DFT results

[r²SCAN+rVV10] gaseous 1-ethylcyclopentadiene (EtCpH), C atom (bonded to H and 2 C; C-C 1.35 to 1.46 Å; the lower in binding energy of 2 such), isolated, in vacuum: bond length C-H = 1.08 Å
[r²SCAN+rVV10] beta-Si3N4 (0001) (clean surface), C atom (bonded to 3 H, and to Si of the surface) of intact adsorbed InMe3, adsorption density 0.67 nm⁻² (remark: the surface is metastable, as it has a lower form; partly dissociated, with a bond stretched by over 18%; at best metastable, as a reacted form is lower): bond length C-H = 1.09 Å, bond length C-Si (to the surface) = 1.87 Å, height above the adsorbate-free surface's top heavy atom = 1.5 Å
[r²SCAN+rVV10] hydroxyl-covered (0001) face of alpha-Al2O3 bearing 15.3 bridged OH groups per square nanometre, C atom (in C2H7OSi; bonded to 3 H and Si; one of 2 alike) of the adsorbed product of the step O-SiMe2(NMe2)* + H2O → O-SiMe2(OH)* + HNMe2 (earlier: SiMe2(NMe2)2 binds at O-H and loses NMe2 as HNMe2), adsorption density 0.73 nm⁻² (remark: the product may have lower forms): bond length C-H = 1.09 Å, bond length C-Si = 1.86 Å, height above the adsorbate-free surface's top heavy atom = 2.7 Å
[r²SCAN+rVV10] pristine AlN(10-10), C atom (bonded to H, 2 C and Mg; one of 4 alike) of intact adsorbed MgCp2, adsorption density 1.08 nm⁻² (remark: partly dissociated, with a bond stretched by over 18%): bond length C-H = 1.08 Å, shortest bond length C-C = 1.40 Å, longest bond length C-C = 1.43 Å, bond length C-Mg = 2.38 Å, height above the adsorbate-free surface's top heavy atom = 2.9 Å